[r²SCAN with HSE06's shift] a-Ge₃₅Sb₁₅Se₅₀ (at.%) (remark: a learned potential made the glass): refractive index at 1550 nm = 3.836
[DFT-r2SCAN] a-(SiO₂)₀.₈₆₄(La₂O₃)₀.₀₈₅(Al₂O₃)₀.₀₅₁ (remark: a learned potential made the glass): theoretical Eg (with band tails) = 4.14 eV
[r²SCAN+rVV10] a-(HfO₂)₀.₆₁₆(Nb₂O₅)₀.₁₆₃(SiO₂)₀.₂₂₁ (remark: a learned potential made the glass): mass per unit volume = 6.443 g/cm^3, Young's modulus E = 98.4 GPa, cation coordination number (mean) = 5.61, average bond distance = 1.993 Å, formation energy E_f = -3.29 eV/atom
[r²SCAN+rVV10] a-Si₆₇N₂₈C₅ (ρ = 2.565 g/cm³) (remark: a learned potential made the glass): Young's modulus E = 158 GPa, mean coordination number = 3.68, average bond distance = 2.049 Å, formation energy E_f = -0.301 eV/atom, mean normal stress (positive in compression) = -3.0 GPa
[DFT-r2SCAN] a-Si₈₅H₁₀B₅ (ρ = 2.246 g/cm³) (remark: a learned potential made the glass): static dielectric constant ε0 = 14.7
[r²SCAN+rVV10] amorphous Hf58La28Si8Ba6 oxide (remark: a learned potential made the glass): mass per unit volume = 7.602 g/cm^3, Young's modulus E = 110 GPa, cation coordination number (mean) = 6.33, average bond distance = 2.256 Å, formation energy E_f = -3.68 eV/atom
[r²SCAN+rVV10] a-(SnO₂)₀.₆₄₂(In₂O₃)₀.₂₅₈(WO₃)₀.₁₀₁ (remark: a learned potential made the glass): mass per unit volume = 6.709 g/cm^3, Young's modulus E = 106 GPa, cation coordination number (mean) = 5.77, average bond distance = 2.085 Å, formation energy E_f = -1.81 eV/atom
[r²SCAN with HSE06's shift] amorphous Ge32Sb27Te41 (remark: a learned potential made the glass; this method failed a lab check: Tauc gap, between like materials): theoretical Tauc gap energy ET = 0.408 eV
[DFT-r2SCAN] a-SnO₂–In₂O₃–ZnO (73.9 mol% SnO₂, 8.7 mol% In₂O₃, 17.4 mol% ZnO) (remark: a learned potential made the glass): static dielectric constant ε0 = 15.1
[r²SCAN+rVV10] a-(GeO₂)₀.₆₆(WO₃)₀.₂₁₆(TiO₂)₀.₀₉₃(Bi₂O₃)₀.₀₃₁ (remark: a learned potential made the glass): mass per unit volume = 4.355 g/cm^3, Young's modulus E = 35.9 GPa, cation coordination number (mean) = 4.33, average bond distance = 1.814 Å, formation energy E_f = -1.94 eV/atom
[DFT-r2SCAN] amorphous Sn65Si25In10 oxide (remark: a learned potential made the glass): static dielectric constant ε0 = 11.5
[r²SCAN+rVV10] amorphous Si61N34O5 at 2.690 g/cm³ (remark: a learned potential made the glass): Young's modulus E = 175 GPa, mean coordination number = 3.55, average bond distance = 1.966 Å, formation energy E_f = -0.708 eV/atom, mean normal stress (positive in compression) = -0.089 GPa
[r²SCAN with HSE06's shift] a-(In₂O₃)₀.₅(Ga₂O₃)₀.₁₃₉(ZnO)₀.₂₃(GeO₂)₀.₁₃₁ (remark: a learned potential made the glass): refractive index at 633 nm = 2.057
[DFT-r2SCAN] a-Ga₃₀Ge₁₄Te₅₆ (at.%) (remark: a learned potential made the glass): static dielectric constant ε0 = 18.8
[r²SCAN+rVV10] amorphous Ge34P11Te35Se20 (remark: a learned potential made the glass): mass per unit volume = 4.852 g/cm^3, Young's modulus E = 23.1 GPa, mean coordination number = 2.79, average bond distance = 2.530 Å, formation energy E_f = 0.00154 eV/atom
[DFT-r2SCAN] glassy indium germanium tungsten gallium oxide (Ge/(In+Ge+W+Ga) = 0.27, W/(In+Ge+W+Ga) = 0.13, Ga/(In+Ge+W+Ga) = 0.08) (remark: a learned potential made the glass): static dielectric constant ε0 = 12.3
[r²SCAN with HSE06's shift] amorphous Sb38As7Se55 (remark: a learned potential made the glass; this method failed a lab check: Tauc gap, between like materials): theoretical Tauc gap energy ET = 1.27 eV
[r²SCAN with HSE06's shift] a-Si₀.₄Zr₀.₃₂Y₀.₂₈O₀.₇₆₂N₀.₇₃₂ (remark: a learned potential made the glass): theoretical Tauc gap energy ET = 3.76 eV, refractive index at 633 nm = 2.179
[r²SCAN+rVV10] a-Hf₀.₇₇Al₀.₂₃O₁.₄₄₂N₀.₂₉₅ (remark: a learned potential made the glass): mass per unit volume = 8.601 g/cm^3, Young's modulus E = 159 GPa, cation coordination number (mean) = 5.91, average bond distance = 2.073 Å, formation energy E_f = -3.24 eV/atom
[DFT-r2SCAN] a-As₄₃Te₃₀Se₁₇S₁₀ (at.%) (remark: a learned potential made the glass): static dielectric constant ε0 = 19.1
[r²SCAN with HSE06's shift] a-(SiO₂)₀.₉₀₇(La₂O₃)₀.₀₉₃ (remark: a learned potential made the glass): refractive index at 633 nm = 1.577
[r²SCAN with HSE06's shift] amorphous In68Sn26W6 oxide (remark: a learned potential made the glass): theoretical Tauc gap energy ET = 2.49 eV, refractive index at 633 nm = 2.119
[r²SCAN+rVV10] amorphous Sn66Ga34 oxide (remark: a learned potential made the glass): mass per unit volume = 6.138 g/cm^3, Young's modulus E = 124 GPa, cation coordination number (mean) = 5.45, average bond distance = 2.019 Å, formation energy E_f = -1.81 eV/atom
[r²SCAN+rVV10] a-Si₀.₉Ca₀.₁O₁.₄₅₃N₀.₂₉₈ (remark: a learned potential made the glass): mass per unit volume = 2.528 g/cm^3, Young's modulus E = 95.4 GPa, cation coordination number (mean) = 4.22, average bond distance = 1.765 Å, formation energy E_f = -2.64 eV/atom